Simulation summary

compound	case	theory	remark	result
HfO2 (amorphous, 6.7 surface OH per nm²)	surface Hf atom (bonded to 6 O; 1.7 Å below the adsorbate-free surface's top heavy atom) beside the adsorbed product of the step O-H* + O-Hf(NEtMe)3* → (O)2Hf(NEtMe)2* + HNEtMe (earlier: Hf(NEtMe)4 binds at O-H and loses NEtMe as HNEtMe), adsorbed at a surface density of 0.84 × 10¹⁴ per cm²	r2SCAN+rVV10	one small patch, and a learned potential made the glass; the product may have lower forms	Hf-O bond length (min) 1.97 Å; longest Hf-O bond distance 2.31 Å
α-Ga2O3	arsenic substituting for oxygen (As_O), +5 charge state, As relaxes to an interstitial-like position next to the vacated site	DFT (r2SCAN)	rough, as a distortion around the defect is nearly unstable	radial force constant for the 4th shortest As–Ga contact (counting Ga atoms neighbouring As or its unrelaxed site) 2.8 eV/Å²